Simulation summary

Task: estimate the r2SCAN result for LaGaSi (Pmma).
Answer: number of 5d electrons per lanthanum atom in filled states 2.2, mean energy of the filled lanthanum 5d states measured from the Fermi level -2.17 eV, number of 4f electrons per lanthanum atom in filled states 0.1, mean energy of the filled lanthanum 4f states measured from the Fermi level -1.81 eV, number of 4s electrons per gallium atom in filled states 1.0 and mean energy of the filled gallium 4s states measured from the Fermi level -7.29 eV

Task: estimate the r2SCAN result for orthorhombic ordered W0.5Mo0.5 (Imma).
Answer: number of 5d electrons per tungsten atom in filled states 4.8, mean energy of the filled tungsten 5d states measured from the Fermi level -3.14 eV, number of 4d electrons per molybdenum atom in filled states 5.2 and mean energy of the filled molybdenum 4d states measured from the Fermi level -3.08 eV

Q: What does r2SCAN give for Ca2WO5 (C2)?
A: The number of 5d electrons per tungsten atom in filled states is 3.1, the occupied W 5d band centre relative to the VBM is -4.01 eV, the number of 2p electrons per oxygen atom in filled states is 5.0 and the occupied O 2p band centre relative to the VBM is -2.03 eV.

Q: What does r2SCAN give for LuGaO3 (P63/mmc)?
A: The number of 5d electrons per lutetium atom in filled states is 1.2, the occupied Lu 5d band centre relative to the VBM is -3.01 eV, the number of 4f electrons per lutetium atom in filled states is 14, the occupied Lu 4f band centre relative to the VBM is -1.78 eV, the number of 4s electrons per gallium atom in filled states is 0.5 and the occupied Ga 4s band centre relative to the VBM is -5.83 eV.